Computed values

We ran HSE06 on Mg-substituted polar orthorhombic ZrO2 with Mg on 6.25% of cation sites and 3.12% of the O sites vacant to compensate it (at zero stress, single quasirandom Zr30Mg2O62 supercell without domain walls, tensor axes: 1 long axis, 3 along P (P = 0 in fluorite)) (remark: not checked against measurements) and found that its elastic tensor component C44 is 69 GPa, its elastic tensor component C55 is 63 GPa and its elastic tensor component C66 is 89 GPa.

We ran LAK on r²SCAN geometries on a Ga atom (neighbours O at 1.88, 1.92, 2.00, 2.01 and 2.02 Å; nearest metal Ga at 2.85 Å; 4.24 Å from the defect) at an O vacancy (charge +1; the missing O was bonded to 3 Ga; nearest metals Ga at 1.6 Å, Ga at 2.7 Å, Ga at 2.8 Å, Ga at 3.1 Å and Ga at 3.4 Å) in a-Ga-Zn-O (cation ratio Ga:Zn = 5:1) (remark: not checked against measurements; a learned potential made the glass; the isotropic part lacks core polarization; this form is never the stable one in HSE06) and found that its A_iso(⁶⁹Ga) is 76.7 MHz, its ⁶⁹Ga principal hyperfine coupling (smallest in magnitude) is 73.8 MHz, its principal value of A(⁶⁹Ga) with the second-largest magnitude is 73.9 MHz and its largest-magnitude principal value of the ⁶⁹Ga hyperfine tensor is 82.3 MHz.

When the gas-phase reaction MoO(OMe)4 → MoO(OMe)3 + OMe is calculated with a collision-limit estimate on CCSD(T)//PBE0-D3(BJ) (remark: not checked against measurements), the log10 of an upper bound on the high-pressure rate constant in s⁻¹ at 200 °C is -10.7, the log10 of an upper bound on the high-pressure rate constant in s⁻¹ at 300 °C is -5.3 and the log10 of an upper bound on the high-pressure rate constant in s⁻¹ at 400 °C is -1.6.

We ran transition-state theory on rev-vdW-DF2//r²SCAN+rVV10 on the reaction Cl* + H* → HCl(g) (recombinative desorption) with one atom from each of two neighbouring top atoms that aren't dimerised (SiH-Cl and SiH-H) on otherwise H-covered Si(001)-2×1, strained by +3.0% in its plane (2.51 nm² cell) (remark: r2SCAN+rVV10 missed its lab check on barriers; a lower path may exist) and found that its log k (base 10, s⁻¹), 400 °C is -1.7, its log k (base 10, s⁻¹), 600 °C is 1.6, its log k (base 10, s⁻¹), 800 °C is 3.8 and its log k (base 10, s⁻¹), 1000 °C is 5.2.